{"compound": "Ru", "space_group": "P63/mmc", "system": "Cl-F pair (Cl off-centre on a vacant Ru site and F off-centre on a vacant Ru site), 96-site supercell", "method": "r2SCAN", "remark": "the two sharing one site, which wasn't tried, may be lower", "distance between the chlorine and fluorine atoms in the most energetically favorable arrangement found [angstrom]": 2.56}